Calculated properties

Task: estimate the GFN1-xTB (tight binding) result for zinc-blende gallium mononitride (F$\bar{4}$3m).
Answer: highest zone-center phonon frequency of the computed cell 462.7 cm-1

Q: What does Stillinger-Weber (force field) give for Cd$_2$ZnSeTe$_2$ (Imm2)?
A: The highest zone-center phonon frequency of the computed cell is 290.0 cm-1.